gallium mononitride, manganese at the gallium position neighboring a gallium-site vacancy, charge -3, spin 2, about Cs symmetry, nucleus: Ga with 4 N at 1.90 to 1.95 Å, 3.23 Å from the atom with the most spin by DFT-HSE06 (remark: may be spin-contaminated; the isotropic part lacks core polarization) -> smallest-magnitude principal value of the ⁶⁹Ga hyperfine tensor 15.7 MHz, gallium-69 hyperfine parameter along the principal axis of second-strongest coupling 16.4 MHz, gallium-69 hyperfine parameter along the principal axis of strongest coupling 19.0 MHz